Calculated properties

bimolecular gas-phase exchange Al(CH3)2Cl + SnCl4 → Al(CH3)Cl2 + Sn(CH3)Cl3 / ωB97X-D3(BJ) / entropy change from separated reactants to the transition state on the singlet potential energy surface at 298 K and 1 bar: -186.8 J/(mol K) / zero-point vibrational energy contribution to the enthalpy of activation from separated reactants along the singlet path: 5.0 kJ mol⁻¹
IrH(PF3)3 + CH4 → IrH2(CH3)(PF3)3 (gas phase, oxidative addition) / ωB97X-D3(BJ) / entropy change from separated reactants to the transition state on the singlet potential energy surface at 298 K and 1 bar: -147.3 J/(mol K) / zero-point vibrational energy contribution to the enthalpy of activation from separated reactants along the singlet path: 0.8 kJ mol⁻¹
the gas-phase protolysis Ta(CH3)2(NH2)Cl2 + NH3 → Ta(CH3)(NH2)2Cl2 + CH4 / ωB97X-D3(BJ) / entropy change from separated reactants to the transition state on the singlet potential energy surface at 298 K and 1 bar: -168.0 J/(mol K) / zero-point vibrational energy contribution to the enthalpy of activation from separated reactants along the singlet path: 2.4 kJ mol⁻¹
homogeneous gas-phase protolytic reaction between HfCl2F2 and HF producing HfClF3 and HCl / ωB97X-D3(BJ) / entropy change from separated reactants to the transition state on the singlet potential energy surface at 298 K and 1 bar: -137.3 J/(mol K) / zero-point vibrational energy contribution to the enthalpy of activation from separated reactants along the singlet path: -3.4 kJ mol⁻¹